{"formula": "manganese monoarsenide", "sg": "Pnma", "case": "biaxial ε_∥ = -0.5%, (001) plane", "xc": "PBEsol", "magnetization M [μB per atom]": 0.80, "experimental value": "unstrained MnAs (NiAs type, P63/mmc): saturation moment per atom 1.7 μB"}
{"formula": "zinc-blende SiGe", "sg": "F-43m", "case": "+2.25% shear deformation between [110] and [001]", "xc": "PBEsol", "mean nearest-neighbor separation [angstrom]": 2.387, "shortest center-to-vertex distance in the Si coordination polyhedron [angstrom]": 2.387, "distance from silicon to the furthest atom in its first coordination sphere [angstrom]": 2.411}
{"formula": "MnFeNi4Pt2", "sg": "P-4m2", "xc": "PET-OMat-S (machine-learned potential)", "G_VRH [GPa]": 89.36, "E_Hill [GPa]": 223.2, "second-order elastic constant C11 [GPa]": 218.9, "second-order elastic constant C12 [GPa]": 111.1, "second-order elastic constant C13 [GPa]": 110.5, "second-order elastic constant C33 [GPa]": 233.1}
{"formula": "B3PAsSb", "sg": "P3m1", "xc": "PBEsol+D3(BJ)", "reciprocal of the direction-averaged inverse hole effective mass [m0]": 0.268}
{"formula": "Al2AsSb", "sg": "R3m", "case": "biaxial ε_∥ = -1.6%, (0001) plane", "xc": "PBE", "remark": "without LO-TO splitting", "ω_max(Γ) [1/cm]": 352}
{"formula": "B13Ge2", "sg": "R-3m", "xc": "r2SCAN", "lowest ω_opt(Γ) (< 0 if imaginary) [1/cm]": -237.8}
{"formula": "BaGd", "sg": "Pm-3m", "case": "+2% biaxial strain in the (001) plane, other dimensions held", "xc": "PBE", "average v_F [10⁵ m/s]": 1.807, "maximum local spin moment [μ_B]": 7.083}
{"formula": "Zr3Ta3Sb4", "sg": "Amm2", "xc": "PBE", "E_form [eV atom⁻¹]": -0.17}
{"formula": "cubic antiperovskite Mn3ZnC", "case": "non-spin-polarized", "xc": "PW91", "remark": "doubtful: it includes the strain energy of another functional's geometry", "energy relative to the FM-initialized state [meV per Mn atom]": 266.4}
{"formula": "ScZnTlC2", "sg": "P-4m2", "case": "at 10 GPa", "xc": "LAK", "remark": "doubtful", "D(E) averaged from about 0.2 eV below to about 0.2 eV above E_F [states/eV per atom]": 0.061}
{"formula": "orthorhombic tridymite (silicon dioxide)", "sg": "C2221", "case": "biaxial ε_∥ = +3%, (100) plane", "xc": "BKS (force field)", "energy difference ΔE with respect to the unstrained lattice [meV atom⁻¹]": 7.669, "average of the two in-plane principal stresses (tension taken as positive) [GPa]": 2.891}
{"formula": "LiMnS2", "sg": "R-3m", "case": "biaxial ε_∥ = -2.25%, (10-10) plane", "xc": "PBEsol", "remark": "not the ground state", "magnetization M [μB per atom]": 0.99}
{"formula": "BAlAsSb", "sg": "P3m1", "xc": "HSE06", "theoretical VBM–CBM gap [eV]": 1.20}
{"formula": "GdZnPO", "sg": "R-3m", "xc": "r2SCAN", "maximum local spin moment [μ_B]": 6.750}
{"formula": "CuPt-ordered Ga2AsSb", "case": "-3% uniaxial strain parallel to [0001]", "xc": "MACE-MPA-0 (machine-learned potential)", "energy difference ΔE with respect to the unstrained lattice [meV atom⁻¹]": 7.094, "axial stress under uniaxial loading (tensile positive) [GPa]": -2.837}
{"formula": "Sb4SeTe5", "case": "free-standing 2D crystal", "xc": "PBE0@PBE", "electron affinity [eV]": 3.99}